formula	symmetry	observed	method	result
Mg6Ga2Ge	P-62m	-	r²SCAN	volume 20.2 Å³ per atom
InTe	C2/m, #12	InTe (tetragonal, I4/mcm): hole mass 0.26 m_e	r2SCAN+rVV10, averaged at 300 K	mean hole mass 1.33 mₑ